Within DFT-HSE06, Ag2BeSiSe4 in I-4 is found to have a density ρ of 5.277 g cm⁻³, a mean NN distance of 2.353 Å, an a of 5.902 Å, a lattice parameter c of 10.28 Å and an average distance d_avg from Se to the 4 nearest atoms of 2.465 Å.
CdCu2I4 in Fmm2 was studied in DFT-HSE06, where its density ρ equals 5.145 g cm⁻³, its mean NN distance equals 2.674 Å and its average distance d_avg from Cu to the 4 nearest atoms equals 2.650 Å.
Within DFT-r2SCAN, CdScAl2 in I4/mmm is found to have a density ρ of 4.707 g cm⁻³, a mean NN distance of 2.907 Å, an a of 4.198 Å, a lattice parameter c of 16.93 Å and an average distance d_avg from Al to the 14 nearest atoms of 3.126 Å.
Mg4K2Cs2Sb3As in I4mm was studied in DFT-HSE06, where its density ρ equals 3.617 g cm⁻³, its mean NN distance equals 3.106 Å, its a equals 6.805 Å, its lattice parameter c equals 17.48 Å, its average distance d_avg from Sb to the 4 nearest atoms equals 2.920 Å and its average distance d_avg from As to the 4 nearest atoms equals 2.757 Å.
Within DFT-r2SCAN, Cu3Ge in P63/mmc is found to have a density ρ of 8.825 g cm⁻³, a lattice parameter c of 4.176 Å and an average distance d_avg from Cu to the 12 nearest atoms of 2.595 Å. As measured, it has a = 4.169, c = 7.499 Å (D0_18, phase stable above 636 C).
Within DFT-HSE06, Pb4Sr4S4TeSe3 in R3m is found to have a density ρ of 5.892 g cm⁻³, a mean NN distance of 3.027 Å, an a of 8.723 Å, a lattice parameter c of 21.45 Å, an average distance d_avg from Se to the 6 nearest atoms of 3.129 Å and an average distance d_avg from Te to the 6 nearest atoms of 3.190 Å.
Cs4TeSSe4 in Cm was studied in DFT-HSE06, where its density ρ equals 4.120 g cm⁻³, its mean NN distance equals 2.864 Å, its a equals 11.72 Å, its unit-cell parameter b equals 8.142 Å, its lattice parameter c equals 8.514 Å and its angle between the a and c axes of the conventional cell equals 92.11 deg.
Mo4AsP7 in P1 was studied in DFT-r2SCAN, where its density ρ equals 6.220 g cm⁻³, its mean NN distance equals 2.279 Å, its a equals 5.857 Å, its unit-cell parameter b equals 5.954 Å, its lattice parameter c equals 5.955 Å and its mean shortest distance from P to any other atom equals 2.178 Å.
Within DFT-r2SCAN, SnPdAgZr in F-43m is found to have a density ρ of 9.440 g cm⁻³, a mean NN distance of 2.894 Å, an average distance d_avg from Pd to the 8 nearest atoms of 2.894 Å and an average distance d_avg from Ag to the 8 nearest atoms of 2.894 Å.
Al2Ga2BP5 in Cm was studied in DFT-r2SCAN, where its density ρ equals 3.236 g cm⁻³, its mean NN distance equals 2.215 Å, its a equals 12.36 Å, its unit-cell parameter b equals 3.712 Å, its lattice parameter c equals 9.176 Å and its angle between the a and c axes of the conventional cell equals 118.9 deg.
Within DFT-r2SCAN, Co4TiZr3Ge4 in Cm is found to have a density ρ of 7.693 g cm⁻³, a mean NN distance of 2.441 Å, an a of 14.72 Å, a unit-cell parameter b of 4.042 Å, a lattice parameter c of 6.987 Å and an angle between the a and c axes of the conventional cell of 118.3 deg.
Cs2Rb4Au6SbAs3 in Pm was studied in DFT-PBEsol, where its density ρ equals 7.213 g cm⁻³, its mean NN distance equals 2.933 Å, its a equals 7.909 Å, its unit-cell parameter b equals 6.372 Å, its lattice parameter c equals 10.16 Å and its angle between the a and c axes of the conventional cell equals 106.2 deg.
Ga3Tl6Zr2Hf in Fmmm was studied in DFT-PBEsol, where its density ρ equals 11.72 g cm⁻³, its mean NN distance equals 2.931 Å, its a equals 5.881 Å, its unit-cell parameter b equals 9.841 Å, its lattice parameter c equals 17.60 Å and its average distance d_avg from Zr to the 12 nearest atoms equals 3.126 Å.
Within DFT-PBEsol, ZrZnAg2Se4 in Fmm2 is found to have a density ρ of 5.600 g cm⁻³, a mean NN distance of 2.505 Å and an average distance d_avg from Ag to the 4 nearest atoms of 2.598 Å.
Within DFT-PBEsol, Sn2CoFeLa2N2 in P-4m2 is found to have a density ρ of 7.700 g cm⁻³, a mean NN distance of 2.300 Å, an average distance d_avg from Co to the 8 nearest atoms of 2.604 Å and an average distance d_avg from Fe to the 8 nearest atoms of 2.604 Å.
Within DFT-r2SCAN, SnIn5Sb2AsTe in P1 is found to have a density ρ of 5.510 g cm⁻³, a mean NN distance of 2.750 Å, an a of 6.503 Å, a unit-cell parameter b of 7.952 Å, a lattice parameter c of 7.954 Å and an average distance d_avg from Sb to the 4 nearest atoms of 2.842 Å.
ScAgTiSeS3 in C2/m was studied in DFT-r2SCAN, where its density ρ equals 4.188 g cm⁻³, its mean NN distance equals 2.490 Å, its a equals 12.80 Å, its unit-cell parameter b equals 7.676 Å, its lattice parameter c equals 7.331 Å and its angle between the a and c axes of the conventional cell equals 124.2 deg.
SnAg12GeS2O16 in I-4m2 was studied in DFT-r2SCAN, where its density ρ equals 6.587 g cm⁻³, its mean NN distance equals 1.888 Å, its a equals 7.027 Å, its lattice parameter c equals 18.44 Å, its average distance d_avg from Ge to the 4 nearest atoms equals 1.767 Å and its average distance d_avg from Sn to the 4 nearest atoms equals 1.964 Å.
Within DFT-r2SCAN, PdNiIr10 in I4/mmm is found to have a density ρ of 20.52 g cm⁻³, a mean NN distance of 2.696 Å, an a of 3.844 Å, a lattice parameter c of 22.86 Å, an average distance d_avg from Ni to the 12 nearest atoms of 2.703 Å and an average distance d_avg from Pd to the 12 nearest atoms of 2.703 Å.
NbVMoSi2 in Cmmm was studied in DFT-r2SCAN, where its density ρ equals 6.814 g cm⁻³, its mean NN distance equals 2.471 Å, its a equals 9.069 Å, its unit-cell parameter b equals 9.348 Å, its lattice parameter c equals 3.403 Å and its average distance d_avg from Nb to the 6 nearest atoms equals 2.619 Å.
AuAgCs2Cl2F4 in Fmmm was studied in DFT-HSE06, where its density ρ equals 4.859 g cm⁻³, its mean NN distance equals 2.373 Å, its a equals 9.483 Å, its unit-cell parameter b equals 9.953 Å and its lattice parameter c equals 10.39 Å.
Within DFT-r2SCAN, Pb2Th2IBr11 in P1 is found to have a density ρ of 5.112 g cm⁻³, a mean NN distance of 2.885 Å, an a of 7.213 Å, a unit-cell parameter b of 7.224 Å, a lattice parameter c of 13.50 Å and an average distance d_avg from I to the 2 nearest atoms of 3.129 Å.
Within DFT-HSE06, RbKCu2H4 in F-43m is found to have a density ρ of 3.614 g cm⁻³.
Within DFT-PBEsol, PtNiBa2O6 in P3m1 is found to have a density ρ of 7.354 g cm⁻³, a mean NN distance of 2.083 Å, an a of 5.624 Å, a lattice parameter c of 5.146 Å, an average distance d_avg from Ni to the 6 nearest atoms of 1.888 Å and an average distance d_avg from Pt to the 6 nearest atoms of 2.015 Å.
Within DFT-r2SCAN, Ni7Pt2Fe2 in C2/m is found to have a density ρ of 11.70 g cm⁻³, a mean NN distance of 2.469 Å, an a of 8.091 Å, a unit-cell parameter b of 3.623 Å, a lattice parameter c of 9.154 Å and an angle between the a and c axes of the conventional cell of 105.0 deg.
Hf2InC MAX phase in P63/mmc was studied in DFT-r2SCAN, where its density ρ equals 11.46 g cm⁻³, its mean NN distance equals 2.481 Å and its average distance d_avg from In to the 12 nearest atoms equals 3.221 Å. As measured, it has a density of 11.57 g/cm³ (theoretical density from lattice parameters).
Within DFT-r2SCAN, La4AsPSe2 in C2 is found to have a density ρ of 5.934 g cm⁻³, a mean NN distance of 3.015 Å, an a of 8.662 Å, a unit-cell parameter b of 17.29 Å, a lattice parameter c of 7.489 Å and an angle between the a and c axes of the conventional cell of 125.1 deg.
Within DFT-HSE06, CdZnBaCs2S4 in Cm is found to have a density ρ of 4.125 g cm⁻³, a mean NN distance of 2.749 Å, an a of 16.83 Å, a unit-cell parameter b of 4.310 Å, a lattice parameter c of 8.457 Å and an angle between the a and c axes of the conventional cell of 111.4 deg.
Ru5Ta2W in Fmm2 was studied in DFT-PBEsol, where its density ρ equals 14.85 g cm⁻³, its mean NN distance equals 2.632 Å, its a equals 5.708 Å, its unit-cell parameter b equals 8.844 Å, its lattice parameter c equals 9.314 Å and its average distance d_avg from Ta to the 12 nearest atoms equals 2.764 Å.
Ga8Au4Re3Mn in Fmm2 was studied in DFT-PBEsol, where its density ρ equals 12.95 g cm⁻³, its mean NN distance equals 2.577 Å, its a equals 5.630 Å, its unit-cell parameter b equals 13.15 Å, its lattice parameter c equals 13.57 Å and its average distance d_avg from Mn to the 12 nearest atoms equals 2.728 Å.
Within DFT-PBEsol, Pb3Sc4Ge5 in Cm is found to have a density ρ of 7.817 g cm⁻³, a mean NN distance of 2.846 Å, an a of 8.057 Å, a unit-cell parameter b of 8.046 Å, a lattice parameter c of 7.896 Å and an angle between the a and c axes of the conventional cell of 104.8 deg.
Within HSE06+D3, As4O2SeS3 in Cm is found to have a density ρ of 4.266 g cm⁻³, a mean NN distance of 2.104 Å, an a of 10.74 Å, a unit-cell parameter b of 3.859 Å, a lattice parameter c of 9.746 Å and an angle between the a and c axes of the conventional cell of 102.4 deg.